Computed values

A knocked-on silicon atom in SiO$_2$ (silicon dioxide) (α-quartz type, 4-fold O coordination, 180 atoms per supercell, 0 K, a single 35.7 eV knock-on event about 3° off [11-20], at 56° to the vector to a bonded atom, aimed 0.3 Å wide of the Si atom 4.9 Å downrange) was studied in r²SCAN molecular dynamics, where its recoil atom kinetic energy after 3.59 fs equals 31.05 eV, its recoil atom kinetic energy after 5.06 fs equals 28.59 eV, its recoil atom kinetic energy after 7.37 fs equals 25.97 eV, its recoil atom kinetic energy after 11.52 fs equals 22.11 eV, its recoil atom kinetic energy after 16.96 fs equals 16.35 eV and its recoil atom kinetic energy after 24.45 fs equals 9.89 eV.
A knocked-on gallium atom in hexagonal GaN (gallium(III) nitride) (space group P6$_3$mc) (B4 (wurtzite) structure, knock-on atom with 4 bonds to N, 192-atom box at 0 K, knock-on direction [0.91 -0.22 -0.69 -1], 48° from aiming at a first neighbour, N atom at forward distance 4.5 Å and lateral offset 0.9 Å, one simulation with 29.7 eV initial kinetic energy) was studied in r²SCAN molecular dynamics, where its recoil atom kinetic energy after 6.21 fs equals 27.13 eV, its recoil atom kinetic energy after 8.72 fs equals 25.24 eV, its recoil atom kinetic energy after 11.3 fs equals 23.39 eV, its recoil atom kinetic energy after 18.16 fs equals 19.12 eV, its recoil atom kinetic energy after 25.73 fs equals 14.70 eV and its recoil atom kinetic energy after 38.07 fs equals 10.11 eV.
Within r²SCAN molecular dynamics, a recoiling W atom in WS2 (2H polytype, bonded to 6 S, 150-atom cell at 0 K, at r2SCAN+rVV10's lattice, kicked along [0.69 0.31 -1 -0.51], 31° from pointing at a bonded neighbour, on a line that passes 1.2 Å from the S atom 2.1 Å ahead, one trajectory after a recoil of 17.2 eV) is found to have a recoil atom kinetic energy after 1057.87 fs of 0.19 eV.